Calculated properties

am-InGaZnO<sub>4</sub>, O atom (neighbours Ga at 1.91 Å (which has 4 O), Ga at 1.96 Å (5 O), Ga at 1.97 Å (3 O), In at 2.47 Å (6 O); 3.25 Å from the defect) at an O vacancy (charge 0; the missing O was bonded to 1 Ga and 3 Zn; nearest metals Ga at 1.5 Å, Zn at 1.5 Å, Zn at 2.6 Å, Zn at 2.7 Å and Ga at 3.6 Å), convolved with a 1 eV broadening function, energies calibrated on the observed peak of ZnO
functional: r²SCAN with half a core hole
remark: such values missed their lab check; a learned potential made the glass
onset of the O K-edge absorption (where the cross-section reaches 0.25 Mb): 532.55 eV
centroid of the O K-edge absorption (over 528 to 548 eV): 539.17 eV
peak energy of the O K-edge absorption (1st of 3 peaks): 534.9 eV
peak energy of the O K-edge absorption (2nd of 3 peaks): 537.3 eV
peak energy of the O K-edge absorption (3rd of 3 peaks): 539.1 eV